DFT results

TASK run on VSnPtS6 (vanadium tin platinum sulfide) (space group P3m1) finished: net moment = 0.1 μB/atom
SevenNet-0 (machine-learned potential) run on B2BaO6Pb (space group R-3) finished: volume = 14 Å³/atom
DFT (PBEsol) run on Mg2SeTe5Zn4 (space group P3m1), using the Cd2Zn4SeTe5 cell parameters finished: mean distance to the nearest neighbour = 2.619 Å, mean distance from the Mg site to its 4 nearest neighbours = 2.743 Å
DFT (PBEsol) run on Rh-Fe compound Rh4Fe (space group R-3m), pressurized to 8 GPa (remark: doubtful) finished: net moment = 0.5 μB/atom
rVV10 run on Hf-Cr-Al compound HfCr4Al3 (space group P4/mmm) finished: calculated band gap = 0.0 eV
r2SCAN+SOC run on FeRhPt (space group I4mm), +2.4% shear strain between [001] and [100] (remark: not the ground state) finished: net moment = 1.4 μB/atom
rev-vdW-DF2 run on ZrPt2SSe5 (space group Cm) (remark: doubtful: the gap is so narrow that the bands may be inverted) finished: mean electron mass = 0.35 m_e
DFT (r2SCAN) run on Y3Pd2Al7 (space group R-3m), +1% uniaxial strain along [0001] finished: density of states within about 0.4 eV of the Fermi level = 0.443 states/eV per atom, energy relative to the unstrained cell = 0.957 meV/atom, uniaxial stress, positive in tension = 1.724 GPa
DFT (r2SCAN) run on Ag2CuO4P (space group P1), +1.6% uniaxial deformation along [001] finished: hole mass (harmonic mean over directions) = 2.700 m_e, energy relative to the unstrained cell = 0.428 meV/atom, uniaxial stress, positive in tension = 0.888 GPa
DFT (PBEsol) run on Mg-Sc-Co compound Mg3Sc2Co2 (space group C2/m), -0.8% uniaxial deformation along [001] finished: density of states within about 0.2 eV of the Fermi level = 0.712 states/eV per atom, energy relative to the unstrained cell = 0.131 meV/atom, uniaxial stress, positive in tension = -0.371 GPa
DFT (PBEsol) run on Li8SnPbO8 (lithium tin lead oxide) (space group Amm2), using the Li8SnGeO8 cell parameters finished: hole mass (harmonic mean over directions) = 1.185 m_e
N12-SX run on 1T-NbSe2 (space group P-3m1), +2.4% uniaxial strain along [11-20] finished: density of states within about 0.2 eV of the Fermi level = 0.472 states/eV per atom, mean Fermi velocity = 5.990 10⁵ m/s